DFT results

* La8GeBi3Te4 in R-3m: r²SCAN+rVV10 band centre from the Fermi level (filled shells, Te 5s) -12.01 eV, electrons per atom (filled shells, Te 5p) 4.4, band centre from the Fermi level (filled shells, Te 5p) -3.77 eV
* orthorhombic NdSeTe₂ in #63: r²SCAN+rVV10 band centre from the Fermi level (filled shells, Se 4p) -2.74 eV
* colusite Cu₁₃Ge₃S₁₆W: r2SCAN meta-GGA band centre from the Fermi level (filled shells, W 5d) -4.63 eV, electrons per atom (filled shells, S 3p) 4.7, band centre from the Fermi level (filled shells, S 3p) -4.27 eV
* orthorhombic AuBa₂HfSe₅ in #36: r²SCAN+rVV10 band centre from the Fermi level (filled shells, Se 4p) -2.42 eV
* In3Sb2 in P-3m1: r²SCAN+rVV10 band centre from the Fermi level (filled shells, Sb 5p) -3.18 eV
* monoclinic Ge₃SbTe₆ in #11: r²SCAN+rVV10 band centre from the Fermi level (filled shells, Sb 5p) -3.55 eV, electrons per atom (filled shells, Te 5s) 1.8, band centre from the Fermi level (filled shells, Te 5s) -11.27 eV, electrons per atom (filled shells, Te 5p) 4.1, band centre from the Fermi level (filled shells, Te 5p) -2.85 eV
* monoclinic C₃Hf₂S₃Ti₄ in #15: r2SCAN meta-GGA band centre from the Fermi level (filled shells, S 3p) -5.22 eV
* Hf2Zr4Sn3C3 in C2/c: r2SCAN meta-GGA band centre from the Fermi level (filled shells, Sn 5p) -3.15 eV, electrons per atom (filled shells, C 2p) 3.3, band centre from the Fermi level (filled shells, C 2p) -3.64 eV
* tetragonal As₃HfSc₂ in #139: r2SCAN meta-GGA band centre from the Fermi level (filled shells, As 4p) -3.55 eV
* trigonal Cl₆InV₂ in #162: r²SCAN+U+rVV10 band centre from the Fermi level (filled shells, Cl 3p) -4.13 eV
* Cs2CaYbP2 in P-4m2: r²SCAN+rVV10 band centre from the Fermi level (filled shells, P 3p) -2.44 eV
* rhombohedral InSb₃Zn₃ in #148: r²SCAN+rVV10 band centre from the Fermi level (filled shells, Sb 5s) -9.25 eV, electrons per atom (filled shells, Sb 5p) 4.1, band centre from the Fermi level (filled shells, Sb 5p) -2.68 eV